DFT results

ωB97M-V/C-PCM//B3LYP-D4 run on Si-F bond cleavage in Si(SiH3)3-F (cluster model of halogen-etched Si) by aqueous OH⁻, 2 further explicit waters, etchant at 1 mol/L, associative path (remark: this method missed its lab check; no saddle was found, so a constrained structure stands in for it; in ωB97M-V/SMD it lies below a neighboring minimum, so is no barrier from that side) finished: Gibbs energy of the first transition state relative to the separated reactants (Si-O forms and H transfer, 25 °C) = 36.1 kJ/mol
r²SCAN with spin–orbit coupling run on YPd2O4 (I4_1/a, #88), r2SCAN structure finished: ballistic conductance per area (across the (001) plane) = 0.0285 ×10¹⁵ S/m², ballistic conductance per area (across the (100) plane) = 0.294 ×10¹⁵ S/m², ballistic conductance per area (across the (110) plane) = 0.366 ×10¹⁵ S/m², ballistic conductance per area (across the (101) plane) = 0.256 ×10¹⁵ S/m², ballistic conductance per area (across the (111) plane) = 0.339 ×10¹⁵ S/m²
DFT-HSE06 run on wurtzite ZnO, Rh substitutional on Zn, net spin 2 μB at charge +1 and 3 μB at charge 0 finished: transition level above valence band (+1/0) = 1.42 eV, transition level below conduction band (+1/0) = 1.12 eV
rev-vdW-DF2 run on cyclo[CCHCHCHCHCH](ads) on Al3Ti(110), Al-terminated finished: shortest bond from adsorbate C to surface Al = 2.07 Å, longest C-C bond length within the adsorbate = 1.42 Å
r²SCAN with HSE06 band edges run on MgAl2O4 spinel, La substitutional on Mg, in the growth that favours it most, with chemical potentials relative to the elements of -1.58 eV for La and -0.73 eV for Mg (remark: not checked against measurements) finished: formation energy with Fermi level at valence band top (charge +1) = -1.87 eV, formation energy with Fermi level in mid gap = 1.72 eV
LAK on r²SCAN geometries run on amorphous phase of InGaZnO4 (3 K/ps quench), Ga atom (bonded to 4 O; 2.40 Å from the defect) at interstitial H (charge -1; as a hydroxyl; nearest metals Ga at 2.4 Å, Zn at 2.6 Å, Ga at 2.6 Å, In at 2.7 Å and In at 2.9 Å) (remark: such values missed their lab check; a learned potential made the glass; metals trap two of the electrons, and in HSE06 such forms are almost never as stable as charge +1; includes a lasting rearrangement of the glass) finished: quadrupole coupling C_Q of ⁷¹Ga = -10.6 MHz
RPBE on rescaled r²SCAN geometries run on Al (Fm-3m, #225), freestanding 1.15-nm-thick (111)-oriented thin film, 5 atomic layers, 300 K, current along [10-1] (remark: not checked against measurements) finished: ballistic conductance per width (Fermi level shifted by -0.2 eV) = 20.2 G₀/nm, ballistic conductance per width (Fermi level shifted by -0.1 eV) = 20.3 G₀/nm, ballistic conductance per width (Fermi level shifted by +0.1 eV) = 20.3 G₀/nm, ballistic conductance per width (Fermi level shifted by +0.2 eV) = 20.4 G₀/nm
scalar-relativistic r²SCAN run on isolated neutral O–Re diatomic system, lowest electronic state found, head-on collision, by centre-of-mass energy (remark: not checked against measurements; lacks spin-orbit coupling, which matters here) finished: distance of closest approach (at 1 eV) = 1.309 Å, distance of closest approach (at 3 eV) = 1.275 Å, distance of closest approach (at 10 eV) = 1.191 Å, distance of closest approach (at 30 eV) = 1.059 Å, distance of closest approach (at 100 eV) = 0.864 Å
RPBE run on •N≡Ga3 center near the interface of Al2O3 on Al0.25Ga0.75N(0001), 1.0 Å into the Al0.25Ga0.75N from interface 2, the N face, (000-1), of Al0.25Ga0.75N against Al2O3, total charge 0, reaction: N-H + H′2 → N-H′ + HH′ (remark: one path at one site in one model; not checked against measurements) finished: forward barrier = 1.87 eV, reverse barrier = 1.87 eV, reaction energy (final less initial state) = 0.00 eV
PBE0-D3(BJ)//ωB97X-D3(BJ) run on gas-phase dissociation Hnacnac → CH3NC(CH3)CHCCH3 + NHMe, parent molecule: N,N'-dimethyl-2,4-pentanediimine (enamine) (remark: not checked against measurements) finished: bond dissociation energy at 0 K = 4.39 eV
one-shot HSE06 on r²SCAN+rVV10 orbitals and geometries run on unsupported 12-cation-layer (101) slab cleaved from ferroelectric o-Hf0.5Zr0.5O2 (Pca21), polar axis c, Hf and Zr in alternate planes, with 3 H2O taken up on each face and 1 × (H⁺ taken off on the positive face and H⁺ added on the negative face) per 37 Å² cell (remark: not checked against measurements; some molecules are loosely bound and turn easily; sensitive to the arrangement of H) finished: change in ionisation energy from the bare film (from the bulk band edge, mean of both faces) = -0.96 eV
DD-PBE0 on HSE06 geometries run on baddeleyite (ZrO2), C substitutional on O, charge +3, spin 1/2, on the O site with 3 Zr at a mean 2.09 Å, about C1 symmetry, nucleus: Zr with 6 O at 2.06 to 2.21 Å and 1 C at 2.33 Å, 2.33 Å from the atom with the most spin (remark: the isotropic part lacks core polarization) finished: axial ⁹¹Zr hyperfine coupling b (A∥ = a + 2b) = -11.6 MHz
r²SCAN molecular dynamics run on clean Si0.5Ge0.5(100)-p(2×2) surface with buckled dimers, recoil ejection of Si from the surface, kick 50° from the outward normal at a random open azimuth to the Si atom, which has 3 Si-Ge bonds to the surface and lies 0.88 Å below the highest atom, 1.22 nm² cell at 0 K (remark: not checked against measurements; it probably has to squeeze past another atom; from the kinematics of one elastic head-on hit from behind, so not a sputtering threshold) finished: minimum He ion energy to give the threshold recoil = 15.9 eV, minimum Ne ion energy to give the threshold recoil = 7.12 eV, minimum Ar ion energy to give the threshold recoil = 7.15 eV, minimum Kr ion energy to give the threshold recoil = 9.22 eV, minimum Xe ion energy to give the threshold recoil = 11.9 eV, minimum electron energy to give the threshold recoil = 82.1 keV
ωB97M-V//ωB97X-D3(BJ) run on gas-phase dissociation HfCl3(OMe) → HfCl2(OMe) + Cl (remark: not checked against measurements) finished: bond dissociation energy at 0 K = 5.30 eV
RPBE run on a regular Hf-O bond near the interface of amorphous HfO2 on amorphous Al2O3, 1.3 Å into the amorphous HfO2 from interface 1, total charge 0, reaction: Hf-O + H2 → Hf-H + H-O (remark: one path at one site in one model; the bonds that change differ from those named; not checked against measurements) finished: energy of the initial state relative to the neutral site alone and H2 in the gas = 1.66 eV, energy of the transition state relative to the neutral site alone and H2 in the gas = 1.81 eV, energy of the final state relative to the neutral site alone and H2 in the gas = 1.11 eV
RPBE ΔSCF on r²SCAN+rVV10 geometries run on adsorbate-free Rh(111), surface Rh atom (bonded to 9 Rh, and to Ta of the adsorbate; 0.1 Å above the adsorbate-free surface's top heavy atom) beside intact adsorbed Ta(NMe2)5, coverage 1.01 per nm² (remark: its lab check passed, but had no case like this; at best metastable, as a reacted form is lower) finished: core-level Rh 3d5/2 binding energy (from the Fermi level, calibrated to one measured line) = 306.82 eV, core-level Rh 3d5/2 binding-energy shift (relative to the substrate's own line) = -0.40 eV